First-principles data

With RPBE on rescaled r²SCAN geometries, we obtain for a freestanding [111]-oriented nanowire, 0.58 nm in diameter, of ScAl [Pm-3m] (8 atoms per repeat, as Al4Sc4) (remark: not checked against measurements; partly reconstructed from the ideal cut) an excess energy with respect to bulk at 0 K of 1.067 eV per atom and an excess energy per unit nominal surface area at 0 K of 1.26 J/m².
With PBEsol on rescaled r²SCAN geometries, we obtain for a free-standing (112) slab, 0.23 nm thick, of Al3Hf [I4/mmm] (D022 structure, 1 atomic layer) (remark: not checked against measurements; the relaxation wasn't fully converged) an excess energy with respect to bulk at 0 K of 1.583 eV per atom and an excess energy per unit nominal surface area at 0 K of 1.76 J/m².
Calculations on a free-standing (100) slab, 0.45 nm thick, of OsAl [Pm-3m] (3 atomic layers, both faces Al-terminated) with r²SCAN (remark: not checked against measurements; the relaxation wasn't fully converged; magnetic here, unlike the bulk, perhaps spuriously) yield an E − E_bulk per atom (0 K, μ of excess atoms set to that of metallic Al) of 0.418 eV per atom and a 0 K surface excess energy per nominal area with a metallic Al reservoir for off-stoichiometric atoms of 1.12 J/m².
Calculations on a free-standing (10-11) slab, 0.41 nm thick, of VSi2 [P6222] (9 atomic layers, both faces Si-terminated and cut 0.60 Å above the next Si layer) with RPBE on rescaled r²SCAN geometries (remark: not checked against measurements) yield an E − E_bulk per atom (0 K, μ of excess atoms set to that of diamond-cubic Si) of 0.704 eV per atom and a surface energy per nominal area at 0 K (excess atoms referenced to diamond-cubic Si) of 1.80 J/m².
With RPBE on rescaled r²SCAN geometries, we obtain for a free-standing 0.63 nm thick (11-20) film of Pd2Al3 [P-3m1] (3 atomic layers) (remark: not checked against measurements) an excess energy with respect to bulk at 0 K of 0.380 eV per atom and an excess energy per unit nominal surface area at 0 K of 1.18 J/m².
With RPBE on rescaled r²SCAN geometries, we obtain for a free-standing (111) slab, 2.97 nm thick, of TaC [Fm-3m] (23 atomic layers, both faces Ta-terminated) (remark: not checked against measurements) an E − E_bulk per atom (0 K, μ of excess atoms set to that of metallic Ta) of 0.082 eV per atom and a 0 K surface excess energy per nominal area with a metallic Ta reservoir for off-stoichiometric atoms of 1.73 J/m².
With PBEsol on rescaled r²SCAN geometries, we obtain for a free-standing (0001) slab, 0.87 nm thick, of TaSi2 [P6222] (4 atomic layers) (remark: not checked against measurements) an excess energy with respect to bulk at 0 K of 0.533 eV per atom and an excess energy per unit nominal surface area at 0 K of 2.60 J/m².
Calculations on a free-standing (110) slab, 2.95 nm thick, of TiAl [P4/mmm] (indices of the four-atom cell, 21 atomic layers, both faces Al-terminated) with PBEsol on rescaled r²SCAN geometries (remark: not checked against measurements) yield an E − E_bulk per atom (0 K, μ of excess atoms set to that of metallic Al) of 0.095 eV per atom and a 0 K surface excess energy per nominal area with a metallic Al reservoir for off-stoichiometric atoms of 1.41 J/m².
With PBEsol on rescaled r²SCAN geometries, we obtain for a freestanding [001]-oriented nanowire, 0.45 nm in diameter, of TiSi2 [Cmcm] (4 atoms per repeat, as TiSi3) (remark: not checked against measurements; partly reconstructed from the ideal cut) an E − E_bulk per atom (0 K, μ of excess atoms set to that of diamond-cubic Si) of 1.846 eV per atom and a surface energy per nominal area at 0 K (excess atoms referenced to diamond-cubic Si) of 2.37 J/m².
Calculations on a freestanding [110]-oriented nanowire, 1.62 nm in diameter, of TaAs [I41md] (58 atoms per repeat, as Ta29As29) with PBEsol on rescaled r²SCAN geometries (remark: not checked against measurements; partly reconstructed from the ideal cut; a lower structure may have been missed) yield an excess energy with respect to bulk at 0 K of 0.470 eV per atom and an excess energy per unit nominal surface area at 0 K of 1.78 J/m².
Calculations on a free-standing 0.55 nm thick (001) film of ZrSi2 [Cmcm] (3 atomic layers) with RPBE on rescaled r²SCAN geometries (remark: not checked against measurements) yield an excess energy with respect to bulk at 0 K of 0.567 eV per atom and an excess energy per unit nominal surface area at 0 K of 1.47 J/m².
With r²SCAN, we obtain for a free-standing (110) slab, 2.95 nm thick, of WSi2 [I4/mmm] (13 atomic layers) (remark: not checked against measurements) an excess energy with respect to bulk at 0 K of 0.138 eV per atom and an excess energy per unit nominal surface area at 0 K of 2.43 J/m².